DFT results

Task: estimate the DFT-PBE result for Cs2BeF4 (F-43m).
Answer: average volume per atom 20.4 Å3/atom

Task: estimate the DFT-r2SCAN result for orthorhombic Na4 P2 Se6 (Cmce).
Answer: ΔH_f -0.85 eV per atom